First-principles data

crystal & case & method & remark & result \\
\hline
originally bare, Si–O–Si-bridged α-quartz SiO$_{2}$(0001) to which HF has been added at 4.9 per nm² & recoil ejection of SiF2 from the surface, recoil: 17.77 eV to whole SiF$_{2}$, direction: outward normal, Si-O bonds to surface: 2, depth of group's Si below highest atom: 1.34 Å, cell: 1.44 nm², temperature: 0 K, one trajectory & r2SCAN molecular dynamics & may be off, as the trajectory didn't conserve energy well & gain in potential energy (at 7.51 fs) 2.35 eV; gain in potential energy (at 16.42 fs) 5.70 eV; gain in potential energy (at 25.98 fs) 8.49 eV; gain in potential energy (at 42.45 fs) 11.21 eV; gain in potential energy (at 78.45 fs) 13.87 eV; gain in potential energy (at 153.45 fs) 11.81 eV \\
hydroxylated α-Al2O3(0001), with 15.3 bridging OH per nm², then modified (added HCl: 0.7 per nm²) & recoil ejection of Cl from the surface, kick along the outward normal to the Cl atom, which has no covalent bonds to the surface and is outermost, 1.37 nm² cell at 0 K, one trajectory after a recoil of 6.084 eV & r2SCAN molecular dynamics & - & gain in potential energy (at 10.3 fs) 0.56 eV; gain in potential energy (at 19.3 fs) 1.18 eV; gain in potential energy (at 28.3 fs) 1.71 eV; gain in potential energy (at 38.8 fs) 2.21 eV; gain in potential energy (at 50.8 fs) 2.62 eV \\
Si(111) with an on-top H monolayer (one per top Si) in which Br replaces H at an areal density of 0.9 nm⁻² & recoil ejection of SiBr from the surface, COM kick to SiBr along the outward normal, E$_{recoil}$ = 18.78 eV, 3 Si-Si bonds to slab, group's Si at depth 2.26 Å from topmost atom, A$_{cell}$ = 1.15 nm², T = 0 K, one run & r2SCAN molecular dynamics & - & gain in potential energy (at 73.42 fs) 8.98 eV; gain in potential energy (at 87.69 fs) 10.02 eV; gain in potential energy (at 100.46 fs) 10.48 eV \\
hydroxylated monoclinic HfO2(-111), with 2.3 terminal OH, 2.3 bridging OH and 2.3 H2O per nm² & one impact of a neutral 50 eV Ar atom, incident along the normal, aimed at a point 0.1 Å from the highest Hf atom, on a line that passes 1.78 Å from O 1.0 Å below the top and 0.10 Å from Hf 2.1 Å below the top, slab at 0 K, depths below the host's highest atom, negative above it & r2SCAN molecular dynamics & the pseudopotentials make the closest collision's repulsion too high; the total energy wasn't well conserved; one trajectory, not a mean & gain in potential energy (at 26.8 fs) 15.06 eV; gain in potential energy (at 34.1 fs) 4.17 eV; gain in potential energy (at 40.6 fs) 5.26 eV; gain in potential energy (at 47 fs) 6.35 eV; gain in potential energy (at 53.4 fs) 8.65 eV; gain in potential energy (at 94.1 fs) 18.04 eV \\
restructured a-Si$_{3}$N$_{4}$ with NH$_{2}$ and NH & one impact of a neutral 5 eV Cl atom, normal incidence, impact parameters 1.12 Å to N (4.2 Å deep) and 0.41 Å to Si (5.2 Å deep), slab at 0 K, depth measured from the topmost host atom, positive inward & r2SCAN molecular dynamics & one trajectory, not a mean; a learned potential made the glass & gain in potential energy (at 1.3 fs) -0.55 eV; gain in potential energy (at 13.3 fs) -0.69 eV; gain in potential energy (at 25.3 fs) -0.63 eV; gain in potential energy (at 37.3 fs) -0.62 eV; gain in potential energy (at 49.3 fs) -0.71 eV; gain in potential energy (at 61.3 fs) -0.24 eV \\
Cl/Si$_{0.5}$Ge$_{0.5}$(100)-(2×1) at a coverage of 1 Cl per dimer atom & one impact of a neutral 15 eV Ar atom, normal incidence, impact parameter 0.53 Å to Cl (2.0 Å above the top) and 1.22 Å to Ge (at the top), slab at 0 K, depths below the host's highest atom, negative above it & r2SCAN molecular dynamics & one trajectory, not a mean & gain in potential energy (at 194.8 fs) 8.06 eV; gain in potential energy (at 320.8 fs) 6.69 eV \\
Br-modified Al(111) (3.6 Br nm⁻² added to the bare surface) & recoil ejection of AlBr from the surface, COM kick to AlBr along the outward normal, E$_{recoil}$ = 2.862 eV, 6 Al-Al bonds to slab, group's Al at depth 2.35 Å from topmost atom, A$_{cell}$ = 0.83 nm², T = 0 K, one run & r2SCAN molecular dynamics & - & gain in potential energy (at 23.44 fs) 0.11 eV; gain in potential energy (at 46.82 fs) 0.46 eV; gain in potential energy (at 74.09 fs) 1.13 eV; gain in potential energy (at 105.25 fs) 1.81 eV; gain in potential energy (at 152 fs) 2.23 eV; gain in potential energy (at 222.13 fs) 2.41 eV \\
Ge(100)-(2×1) surface with all dimers doubly occupied by Cl (one per dimer atom) & one impact of a neutral 25 eV Ar atom, normal incidence, impact parameter 0.90 Å to Cl (2.0 Å above the top) and 0.65 Å to Ge (at the top), slab at 0 K, depths below the host's highest atom, negative above it & r2SCAN molecular dynamics & one trajectory, not a mean & gain in potential energy (at 37.5 fs) 2.66 eV; gain in potential energy (at 48.2 fs) 2.02 eV; gain in potential energy (at 70.5 fs) 7.28 eV; gain in potential energy (at 116.8 fs) 10.30 eV; gain in potential energy (at 137.2 fs) 10.64 eV; gain in potential energy (at 179.8 fs) 14.02 eV \\